Zn₅SSe₃Te (space group No. 160), Br substitutional on S, substitution level 1/4 / WC (remark: doubtful: it includes the strain energy of another functional's geometry) / substitution energy: 1.37 eV
Pd₇Au₅ (space group No. 12), (100)-oriented surface, 19.2-Å-thick slab / GAM / density of states within about 0.2 eV of the Fermi level: 1.161 states/eV per atom